{"compound": "N grain-boundary diffusion in the (10-11)[1-210] symmetric tilt GB of HCP Ru", "method": "RPBE", "remark": "the same calculation in r2SCAN missed its lab check", "migration activation energy E_m of the N interstitial along [1-210] [eV]": 0.81, "migration activation energy E_m of the N interstitial along [10-1-2] [eV]": 1.50}
{"compound": "near-interfacial (V_O + 2 H) defect in the a-Al2O3/bixbyite In2O3(001) heterostructure", "system": "0.1 Å into the a-Al2O3 from interface 1", "method": "HSE06", "remark": "one site in one model; one charge is only metastable; the passivant doesn't stay bonded at the defect; the defect moves or rebonds away from this site; includes a wider rearrangement of the stack; an unsure charge correction; its depth differs with its charge; this method missed its lab check", "ε(+4/+2) − E_VBM of bixbyite In2O3 [eV]": 2.95}
{"compound": "GeF2Cl2 → GeFCl2 + F (gas phase)", "method": "CCSD(T)//ωB97X-D3(BJ)", "remark": "not checked against measurements", "bond strength (BDE, 0 K) [eV]": 5.30}
{"compound": "non-polar orthorhombic Hf0.5Zr0.5O2 (space group Pbcn) doped with 9.38 cat.% Ti", "system": "unstressed, disorder represented by a single Zr15Hf14Ti3O64 quasirandom cell", "method": "r2SCAN", "remark": "not checked against measurements", "short lattice constant of the pseudocubic cell [Å]": 4.916, "intermediate pseudocubic lattice parameter [Å]": 5.192, "longest pseudocubic lattice constant [Å]": 5.699}